one H sitting in an O vacancy of amorphous In-Si oxide having In:Si = 5:1, E_F = CBM, chemical-potential references ½O2, ½H2
functional: HSE06 (relaxed in HSE06)
remark: a learned potential made the glass; not checked against measurements
standard deviation over sites of the formation energy (charge +1): 0.41 eV

one H sitting in an O vacancy of amorphous In-Sn oxide having In:Sn = 1:1, E_F = CBM, chemical-potential references ½O2, ½H2
functional: HISS
remark: a learned potential made the glass; not checked against measurements
standard deviation over sites of the formation energy (charge +1): 0.42 eV

an O vacancy holding one H in amorphous SnO2, Fermi level at the conduction band minimum, against ½O2 and ½H2
functional: HSE06
remark: a learned potential made the glass; not checked against measurements
standard deviation over sites of the formation energy (charge +1): 0.45 eV